Q: What does SCAN+rVV10 give for the (11-20) surface of LuTeH (P-6m2) (5.8 Å film) (remark: doubtful: it includes the strain energy of another functional's geometry)?
A: The surface energy σ is 1.02 J m⁻².

Q: What does GGA-PBEsol give for YMoW3Cu3O12 (R-3)?
A: The density of electronic states g(E) within roughly 0.4 eV on either side of the Fermi level is 0.417 states/eV per atom, the spin polarization near E_F is 4.48 % and the ΔE_mix vs. Im-3 YW4Cu3O12 and Im-3 YMo4Cu3O12 is -10.54 meV/atom.